Simulation summary

| Compound | Symmetry | System | Functional | Result | measured |
|---|---|---|---|---|---|
| rock-salt ferrous oxide | - | initially in the B1 phase | PBEsol | a-axis length 4.249 Å; density 6.221 g/cc; nearest-neighbor distance averaged over all atoms 2.124 Å; closest interatomic contact involving iron 2.124 Å | a = 4.31 Å (wüstite, rock-salt, non-stoichiometric, iron-deficient), density 5700 kg/m³ (cubic, 298 K) |
| sodium barium bismuth phosphide (Na3Ba3BiP2) | P-6 | - | PBEsol | calculated minimum vertical band gap 0.490 eV | - |
| silver gold nitride (AgAu2N) | P4/mmm | - | PET-OMat-S (machine-learned potential) | bulk modulus 84 GPa | - |
| CuInBr4 | C2/m | at 1.5 GPa | PBE+D3(BJ) | calculated minimum vertical band gap 0.517 eV | - |
| B2 MgAg | - | same cell size and shape as MgMn | WC | N(E) within ~0.4 eV of E_F 0.283 states/eV per atom | - |
| ordered Sn0.5Ge0.5Sb2Se4 | Cm | uniaxially strained by +0.5% along [100] | PET-MAD-S 1.6 (machine-learned potential) | mean atomic volume 29 Å³ per atom | - |
| gamma-pentaniobium trisilicide | - | - | PBE | a-axis length 7.565 Å; length of lattice vector c 5.273 Å; density 6.975 g/cc; nearest-neighbor distance averaged over all atoms 2.614 Å; minimum first-shell distance around Nb 2.606 Å; maximum first-shell bond length around niobium 3.280 Å | a = 7.521, c = 5.238 Å (hexagonal, stabilized by carbon, nitrogen and boron), density 7.05 g/cm³ (hexagonal, stabilized by carbon, nitrogen and boron) |
| barium gold selenide (BaAu2Se4) | I4_1/a | - | LDA | mean atomic volume 26 Å³ per atom | - |
| lanthanum yttrium aluminum oxide (La2YAlO6) | Fm-3m | - | MACE-MPA-0 (machine-learned potential) | lowest zone-center optical phonon frequency (negative if imaginary) -251.9 cm^-1 | - |
| CsCl-type RuTi | - | - | LDA | bulk modulus 249 GPa | - |
| calcium zinc oxide (CaZnO2) | R-3m | R-3m configuration, 38% heteroatomic pairs | rigid-ion Morse (force field) | total energy with respect to the R-3m configuration with 25% unlike-atom pairs 1.768 meV atom⁻¹ | - |
| zirconium cobalt phosphide (ZrCoP) | F-43m | - | HSE03 | calculated minimum vertical band gap 2.633 eV | - |
| indium gold chloride (In2AuCl3) | P-3m1 | P = 1.5 GPa | PET-OMat-S (machine-learned potential) | mean atomic volume 27 Å³ per atom | - |
| ordered Ga0.8Al0.2N | I-4m2 | biaxial ε_∥ = +0.75%, (100) plane | PBEsol | mean atomic volume 11 Å³ per atom | - |
| Mg-Li compound MgLi2 | Fd-3m | biaxial ε_∥ = +1%, (001) plane | LDA | N(E) within ~0.2 eV of E_F 0.525 states/eV per atom; strain energy 0.666 meV atom⁻¹; mean biaxial stress (tension positive) 0.536 GPa | - |
| scandia (Sc2O3) | R3m | P = 4 GPa | r2SCAN | enthalpy relative to the R-3c phase 126.7 meV atom⁻¹ | - |